r2SCAN run on trigonal lithium rhodium sulfide (LiRhS2) (space group P-3m1, No. 164), shear strain of +4.5% between the [0001] and [1-100] directions finished: mean distance to the closest neighbouring atom = 2.432 Å, minimum distance from Rh to its nearest neighbors = 2.382 Å, distance from rhodium to the furthest atom in its first coordination sphere = 2.398 Å
r2SCAN run on Zn2GeSiN4 (space group Pm), on the lattice of Zn2SnSiN4 finished: mean distance to the closest neighbouring atom = 1.837 Å, mean bond length between the Ge site and its 4 nearest neighbours = 1.937 Å
r2SCAN run on cubic ordered TiGa0.5Al0.5 (space group Fm-3m, No. 225), at the lattice parameters of Sc2GaAl finished: mean distance to the closest neighbouring atom = 2.907 Å, mean bond length between the Ti site and its 8 nearest neighbours = 2.907 Å
r2SCAN run on wurtzite Si0.5Ge0.5 (space group P63mc, No. 186), +2.4% (0001) biaxial strain, out-of-plane dimension fixed finished: mean distance to the closest neighbouring atom = 2.430 Å, minimum distance from Ge to its nearest neighbors = 2.430 Å, distance from germanium to the furthest atom in its first coordination sphere = 2.441 Å
r2SCAN run on Ga4GeAs2Se (space group I-42m), on the lattice of Ga4GeSb2Se finished: mean distance to the closest neighbouring atom = 2.543 Å, mean bond length between the As site and its 4 nearest neighbours = 2.562 Å
r2SCAN+rVV10 run on Sn2STe (space group Pmn21), on the lattice of Ge2STe finished: mean distance to the closest neighbouring atom = 2.725 Å, mean bond length between the Sn site and its 3 nearest neighbours = 2.754 Å
r2SCAN run on rock-salt tantalum carbide (space group Fm-3m, No. 225), uniaxial strain ∥ [110]: +4.5%, transverse dimensions constant finished: mean distance to the closest neighbouring atom = 2.231 Å, minimum distance from C to its nearest neighbors = 2.231 Å, distance from carbon to the furthest atom in its first coordination sphere = 2.282 Å
r2SCAN run on orthorhombic lead cadmium sulfide (PbCd2S3) (space group Imm2, No. 44), uniaxial strain ∥ [001]: +4.5%, transverse dimensions constant finished: mean distance to the closest neighbouring atom = 2.624 Å, minimum distance from S to its nearest neighbors = 2.574 Å, distance from sulfur to the furthest atom in its first coordination sphere = 2.830 Å
HSE06 run on Ca4PbTe5 (space group I4/mmm), +1.8% shear strain between [100] and [001] finished: mean distance to the closest neighbouring atom = 3.191 Å, minimum distance from Ca to its nearest neighbors = 3.180 Å, distance from calcium to the furthest atom in its first coordination sphere = 3.225 Å
PBEsol run on FeCo3Pd2 (space group P2/m), on the lattice of FeCo3Ni2 finished: mean distance to the closest neighbouring atom = 2.376 Å, mean bond length between the Pd site and its 12 nearest neighbours = 2.478 Å
r2SCAN run on tetragonal ordered MgS0.4Te0.6 (space group I-4m2, No. 119), shear strain of +5.4% between the [110] and [001] directions finished: mean distance to the closest neighbouring atom = 2.626 Å, minimum distance from Mg to its nearest neighbors = 2.482 Å, distance from magnesium to the furthest atom in its first coordination sphere = 2.791 Å
r2SCAN run on hexagonal intermetallic ZrCuSn (space group P63mc, No. 186), +1.5% (0001) biaxial strain, out-of-plane dimension fixed finished: mean distance to the closest neighbouring atom = 2.727 Å, minimum distance from Cu to its nearest neighbors = 2.656 Å, distance from copper to the furthest atom in its first coordination sphere = 2.869 Å
r2SCAN run on hexagonal intermetallic Y3PtAl3Sn2 (space group P-62m, No. 189), at the lattice parameters of Y3CoAl3Sn2 finished: mean distance to the closest neighbouring atom = 2.789 Å, mean bond length between the Pt site and its 9 nearest neighbours = 2.740 Å
PBEsol run on hexagonal plutonium trichloride (space group P63/m, No. 176), +4.5% (0001) biaxial strain, out-of-plane dimension fixed finished: mean distance to the closest neighbouring atom = 2.848 Å, minimum distance from Pu to its nearest neighbors = 2.848 Å, distance from plutonium to the furthest atom in its first coordination sphere = 2.999 Å
r2SCAN run on tetragonal intermetallic BaSrZn (space group P4/mmm, No. 123), at the lattice parameters of BaCaZn finished: mean distance to the closest neighbouring atom = 3.338 Å, mean bond length between the Sr site and its 5 nearest neighbours = 3.376 Å
r2SCAN run on triclinic LiC2HO2 (space group P-1, No. 2), uniaxial strain ∥ [100]: +3%, transverse dimensions constant finished: mean distance to the closest neighbouring atom = 1.317 Å, minimum distance from Li to its nearest neighbors = 1.942 Å, distance from lithium to the furthest atom in its first coordination sphere = 2.018 Å
r2SCAN run on tetragonal strontium iridium aluminum silicide (Sr2Ir2AlSi) (space group P4mm, No. 99), -4.5% (001) biaxial strain, out-of-plane dimension fixed finished: mean distance to the closest neighbouring atom = 2.632 Å, minimum distance from Ir to its nearest neighbors = 2.350 Å, distance from iridium to the furthest atom in its first coordination sphere = 2.440 Å
r2SCAN run on tetragonal barium iridium oxide (Ba2IrO4) (space group I4/mmm, No. 139), uniaxial strain ∥ [110]: -1.5%, transverse dimensions constant finished: mean distance to the closest neighbouring atom = 2.206 Å, minimum distance from Ba to its nearest neighbors = 2.673 Å, distance from barium to the furthest atom in its first coordination sphere = 2.838 Å
r2SCAN run on hexagonal titanium selenide (Ti2Se) (space group P63/mmc, No. 194), at the lattice parameters of Zr2Se finished: mean distance to the closest neighbouring atom = 2.796 Å, mean bond length between the Ti site and its 3 nearest neighbours = 2.796 Å
r2SCAN run on trigonal Ge1 Si1 Sn1 (space group P-3m1, No. 164), shear strain of +5.4% between the [11-20] and [1-100] directions finished: mean distance to the closest neighbouring atom = 2.459 Å, minimum distance from Ge to its nearest neighbors = 2.399 Å, distance from germanium to the furthest atom in its first coordination sphere = 2.610 Å
r2SCAN run on orthorhombic zirconium germanate (space group Cmmm, No. 65), +3% (001) biaxial strain, out-of-plane dimension fixed finished: mean distance to the closest neighbouring atom = 1.980 Å, minimum distance from Zr to its nearest neighbors = 2.079 Å, distance from zirconium to the furthest atom in its first coordination sphere = 2.196 Å
r2SCAN run on trigonal strontium zinc fluoride (SrZn2F6) (space group P-31m, No. 162), uniaxial strain ∥ [1-100]: +2%, transverse dimensions constant finished: mean distance to the closest neighbouring atom = 2.081 Å, minimum distance from F to its nearest neighbors = 2.032 Å, distance from fluorine to the furthest atom in its first coordination sphere = 2.043 Å
HSE06 run on rhombohedral Al3 As2 B2 P3 (space group R3m, No. 160), +1.5% (0001) biaxial strain, out-of-plane dimension fixed finished: mean distance to the closest neighbouring atom = 2.196 Å, minimum distance from As to its nearest neighbors = 2.082 Å, distance from arsenic to the furthest atom in its first coordination sphere = 2.480 Å
r2SCAN run on orthorhombic Cu2 Ge1 Se2 Te2 Zn1 (space group Fmm2, No. 42), at the lattice parameters of Cu2CdGeSe2Te2 finished: mean distance to the closest neighbouring atom = 2.513 Å, mean bond length between the Zn site and its 4 nearest neighbours = 2.636 Å